Simulation summary

crystal	symmetry	theory	result
TcNi2B2	C2/m, no. 12	r²SCAN	rigidity modulus 127 GPa; Young's modulus (Y) 332 GPa
Sr4NiO5	I-4, no. 82	r2SCAN+U	net magnetization 0.00 μ_B/atom